DFT results

Within optB88-vdW//rev-vdW-DF2, the reaction Mo((CH3)3CN)2(N(CH3)2)2(g) + 6 H2O2(g) → Mo(s) + 12 CO(g) + 21 H2(g) + 2 N2(g) (remark: this method missed its lab check, putting depositions too far uphill) is found to have a ΔE_elec of reaction of 4.18 eV, a Gibbs free energy change at 200 °C for gaseous reactants and products each at 1 bar of -18.59 eV, a Gibbs free energy change at 300 °C for gaseous reactants and products each at 1 bar of -22.31 eV and a Gibbs free energy change at 400 °C for gaseous reactants and products each at 1 bar of -26.05 eV.
An I atom (bonded to Hf; accepting an H bond from O; one of 4 alike) of intact adsorbed HfI4 on (111)-oriented TiN with O on every N site of the next growth layer and H attached to one of every three such O atoms (coverage = 1.08/nm2) was studied in RPBE ΔSCF on r2SCAN+rVV10 geometries (remark: not checked against measurements; an idealized termination), where its ΔE_B(I 3d5/2) relative to Hf-bonded I in HfI4 gas with the surface's pre-adsorption work function added equals -3.45 eV.
wurtzite Al0.75Sc0.25N with Zn on 6.25% of the cation sites and compensating vacancies on 2.08% of the N sites (stress-free, one quasi-random Al33Sc12Zn3N47 cell, single domain) was studied in DFT (PBEsol) (remark: not checked against measurements), where its e33 piezoelectric coefficient equals 2.13 C/m², its e31 piezoelectric coefficient equals -0.64 C/m², its e15 piezoelectric coefficient equals -0.30 C/m² and its piezoelectric stress constant e31,f of a clamped thin film equals -1.81 C/m².
one Al interstitial in carbon-doped oxide (SiCOH) with a methyl-to-Si ratio of 1/3 (in charge state +1, E_F = (E_VBM + E_CBM)/2, averaged over the most favourable site per cell) was studied in PBEsol on r2SCAN geometries (remark: not checked against measurements; the glass is a bond-switching model), where its solution energy referenced to bulk Al equals 0.91 eV and its solution energy with a gas-phase Al atom as reference equals -2.90 eV.
the transition state for gas-phase ligand exchange between Ni(CH2CHCH2)2 and Zn(C2H5)2 to give Ni(CH2CHCH2)(C2H5) and Zn(CH2CHCH2)(C2H5) (S = 0 pathway) was studied in ωB97X-D3(BJ), where its imaginary frequency ν‡ (absolute value) equals 86 cm^-1, its bond length d_Ni–Zn of the additional bond between the two reacting species equals 2.34 Å, its Mayer bond index of the additional Ni–Zn bond joining the two reactants equals 0.21, its bond length d_C–Zn of the additional bond between the two reacting species equals 2.86 Å, its Mayer bond index of the additional C–Zn bond joining the two reactants equals 0.12 and its Hirshfeld charge of the first reactant fragment equals 0.01 e.
Within r2SCAN+rVV10, a C atom (bonded to H, N and C; one of 2 alike) of intact adsorbed pyridine on pristine monoclinic HfO2(-111) (coverage = 0.76/nm2) is found to have a C-H bond distance of 1.09 Å, a C-N bond distance of 1.34 Å, a r(C-C) of 1.39 Å and a vertical distance above the highest heavy atom of the adsorbate-free surface of 1.7 Å.
Within ωB97M-V//ωB97X-D3(BJ), the SeOCl⁻ + Cl dissociation channel of isolated SeOCl2⁻ (remark: not checked against measurements; a ground state's spin is unsure) is found to have an energy of dissociation at 0 K of 2.88 eV.
gaseous MgCl(OMe) (name: chloro(methoxo)magnesium) was studied in binary-encounter-Bethe (BEB) theory on Hartree-Fock orbitals with an ωB97M-V threshold (remark: not checked against measurements), where its total cross section for ionization by electron impact at 70 eV equals 10.5 Å², its total cross section for ionization by electron impact at 100 eV equals 10.1 Å², its total cross section for ionization by electron impact at 200 eV equals 7.93 Å², its total cross section for ionization by electron impact at 500 eV equals 4.61 Å² and its total cross section for ionization by electron impact at 1000 eV equals 2.78 Å².
Within ωB97M(2)//PBE0-D3(BJ), the gas-phase reaction AsH2(nPr) → AsH2 + nPr is found to have a bond dissociation enthalpy at 298 K of 264.0 kJ/mol.
the gas-phase ion-pair formation e⁻ + MoCpMe(CO)3 → MoMe(CO)3⁺ + Cp⁻ + e⁻ was studied in r2SCAN-D4//ωB97X-D3(BJ) (remark: not checked against measurements), where its thermochemical threshold E_th(0 K) equals 9.62 eV.
I transfer from adsorbed SiFI2 to the Si/Ti-terminated C54-TiSi2(131) surface (unit cell with a < b < c) to give SiFI* and I* was studied in rev-vdW-DF2 (remark: the barrier may be far too high, as the path may not begin at the reactant's lowest pose), where its transition-state Si–I bond length for the bond being broken equals 3.15 Å, its imaginary frequency of the transition state (magnitude, rigid slab) equals 56 cm^-1, its q_ads(TS), net Bader charge equals -0.83 e and its ZPE(TS) − ZPE(reactant state) equals -0.01 eV.
An O atom (bonded to 3 In and 1 Zn; 3.53 Å from the defect) at interstitial H (charge +1; as a hydroxyl; nearest metals In at 2.6 Å, Zn at 2.6 Å, In at 2.7 Å, In at 2.9 Å and In at 3.0 Å) in amorphous indium zinc oxide with an atomic In:Zn ratio of 1:1 was studied in r2SCAN meta-GGA (remark: not checked against measurements; a learned potential made the glass; includes a lasting rearrangement of the glass; without the cell's charged background, about 0.2 eV higher per unit of positive charge; with the core hole its sign may differ), where its ΔE_B(O 1s, initial state) with respect to the pristine-film O average equals -0.02 eV and its initial-state O 1s core-level binding energy shift relative to the same atom in the defect-free structure equals 0.25 eV.
2L SnSe2 with antiparallel AbC-AcB stacking order (anions in capital letters, lowest plane first, gate-doped equally from both sides, carrier distribution at 300 K, atoms not allowed to move, steps give the vacuum over the slab relative to that under it, both extrapolated to the plane equidistant from the topmost and bottommost atoms) was studied in DFT-LDA (remark: the same calculation in r2SCAN+rVV10 missed its lab check), where its electrostatic potential step Δφ at a 2D hole density of 3×10¹³ cm⁻² equals 22.4 mV, its electrostatic potential step Δφ at a 2D hole density of 1×10¹³ cm⁻² equals 31.9 mV, its electrostatic potential step Δφ at a 2D hole density of 0.3×10¹³ cm⁻² equals 36.8 mV, its potential jump at n = p = 0 equals 39.2 mV, its potential step at an electron density of 0.3×10¹³ cm⁻² equals 34.7 mV and its potential step at an electron density of 1×10¹³ cm⁻² equals 24.8 mV.
The (H_i–H_i) defect complex in α-Al2O3 (charge 0, atom: O with 4 Al at 1.87 to 2.01 Å, 1.8 Å from the defect) was studied in PBEsol ΔSCF on r2SCAN geometries (remark: such values missed their lab check), where its binding-energy shift of the O 1s photoemission peak from its position in the defect-free material equals -0.06 eV.
Within HSE06 on r2SCAN geometries, an O atom (bonded to 2 Ga and 1 Zn; 3.15 Å from the defect) at an O vacancy holding one H (charge -1; as H on metal; the missing O was bonded to 1 Ga and 3 Zn; nearest metals Zn at 1.4 Å, Zn at 1.9 Å, Zn at 2.0 Å, Ga at 2.3 Å and Zn at 3.3 Å) in amorphous gallium zinc oxide with an atomic Ga:Zn ratio of 1:5 (remark: such values missed their lab check; a learned potential made the glass; it may ionize in a larger cell; metals trap two of the electrons, and in HSE06 such forms are almost never as stable as charge +1) is found to have a nuclear quadrupole coupling constant C_Q of ¹⁷O of 4.30 MHz.
Within rev-vdW-DF2//r2SCAN+rVV10, the removal of one surface atom as GaCl3(g) on pristine GaN(10-10) after adsorption of 9.1 HCl/nm² (lateral cell area of 0.99 nm²) (remark: not checked against measurements; a rebuilt layer, which a real surface needn't reach; an upper bound) is found to have an energy required for removal at the least strongly held site found, any ligands being taken from the surface of 0.49 eV.
A Ga atom (bonded to 4 O; 2.73 Å from the defect) at interstitial H (charge +1; as a hydroxyl; nearest metals In at 2.5 Å, In at 2.7 Å, Ga at 2.7 Å, Ga at 2.9 Å and In at 3.1 Å) in am-InGaZnO4 was studied in HSE06 on r2SCAN geometries (remark: such values missed their lab check; a learned potential made the glass), where its nuclear quadrupole coupling constant C_Q of ⁷¹Ga equals 9.6 MHz.
Within rev-vdW-DF2//r2SCAN+rVV10, BuSH adsorbed on hydroxylated monoclinic ZrO2(-111), with 4.5 bridging OH per nm² (undissociated, 0.75 molecules/nm²) (remark: not checked against measurements; at best metastable, as a reacted form is lower in r2SCAN+rVV10; a bond of the surface opens) is found to have an E_slab+ads − E_slab − E_ads,free of -0.98 eV.
Within optB88-vdW on rev-vdW-DF2 geometries, an ordered monolayer of the carboxylic acid C3H6O2 (R-COOH → RCOO* + H*, R = ethyl, H* on a surface anion) on clean Cu2O(111) surface (molecular coverage 3.23 nm⁻², 1 per periodic cell) (remark: this kind of calculation missed its lab check; such changes were mostly too negative; a non-stoichiometric surface may be more stable; protons moved, so the layer isn't quite the equation's product; includes a rearrangement of the surface) is found to have a vacuum level shift ΔE_vac on coating, excluding band bending of -1.49 eV.
A free-standing 1.16 nm thick (110) film of Ag (space group Fm-3m) (8 atomic layers) was studied in PBEsol on rescaled r2SCAN geometries (remark: this method missed its lab check on elements' work functions), where its workfunction ϕ equals 4.33 eV.
the gas-phase reaction SiCl → Si + Cl was studied in ωB97M(2)//PBE0-D3(BJ), where its bond dissociation enthalpy at 298 K equals 421.6 kJ/mol.
Within r2SCAN meta-GGA, the (43-74) twin interface in TaN (WC type) (remark: not checked against measurements) is found to have a bulk work of separation W_sep for the same planes as the GB of 7.15 J/m2.
Within r2SCAN+rVV10, H2O2 on Si0.5Ge0.5(100)-(2×1):Cl, one Cl on every dimer atom (undissociated, 0.82 molecules/nm²) (remark: one random arrangement of the alloy; at best metastable, as a reacted form is lower in r2SCAN+rVV10) is found to have a shortest H···Cl hydrogen-bond distance (adsorbate O-H donor) of 2.30 Å, a maximum change in O–H bond length upon adsorption of 0.016 Å and a largest change in oxygen-oxygen bond length on adsorption of -0.005 Å.
Within r2SCAN+rVV10, a single Ru atom adsorbed on Ta(100) (remark: this method missed its lab check on metal adatoms) is found to have an E_b of the adatom relative to the free atom (negative = bound) of -7.724 eV.